Calculated properties

SrScAs in P4/nmm was studied in r2SCAN+rVV10, where its formation energy equals -1.05 eV/atom.

BaNiGa in P2_1/c, no. 14 was studied in DFT-r2SCAN, where its formation energy equals -0.37 eV/atom.

Within DFT-r2SCAN, SrPt3Ag2 in P6/mmm, no. 191 is found to have a formation energy of -0.47 eV/atom.

Sc3CoCu2 in P4/mmm, no. 123 was studied in DFT-r2SCAN, where its formation energy equals -0.29 eV/atom.

Rb2Li2PbO4 in C2/m, no. 12 was studied in DFT-r2SCAN, where its formation energy equals -1.57 eV/atom.

Within DFT-r2SCAN, Ni3Ga7 in Im-3m is found to have a formation energy of -0.31 eV/atom.

Mg3Cu8Zn in R3m, no. 160 was studied in DFT-r2SCAN, where its formation energy equals -0.10 eV/atom.

Within r2SCAN+rVV10, BHSe in C2/m, no. 12 is found to have a formation energy of -0.09 eV/atom.

ZnSnBi2 in I-42d, no. 122 was studied in r2SCAN+rVV10, where its formation energy equals 0.08 eV/atom.

Within r2SCAN+rVV10, Tl3BiSe4 in R-3m, no. 166 is found to have a formation energy of -0.42 eV/atom.

Li2CeAmMo4O16 in P-4 was studied in r2SCAN+U, where its formation energy equals -2.44 eV/atom.

Within DFT-r2SCAN, Y2Zn3In3 in Pmmm, no. 47 is found to have a formation energy of -0.40 eV/atom.